DFT results

Calculations on the ($\mathrm{Hf_{Y}}$–$\mathrm{Ca_{Y}}$) defect complex in C-type Y$_{2}$O$_{3}$ (charge -1, spin 1/2, on the Y site with 6 O at a mean 2.28 Å and the Y site with 6 O at a mean 2.28 Å, about C1 symmetry, nucleus: Y with 6 O at 2.24 to 2.38 Å, 3.8 Å from the atom with the most spin) with HSE06 (remark: hardly checked against measurements for such a metal; the orbital term is left out, and may be large; the isotropic part lacks core polarization) yield a ⁸⁹Y principal hyperfine coupling constant (smallest in magnitude) of -25.2 MHz, an intermediate-magnitude principal value of the ⁸⁹Y hyperfine tensor of -26.5 MHz and a ⁸⁹Y principal hyperfine coupling constant (largest in magnitude) of -35.2 MHz.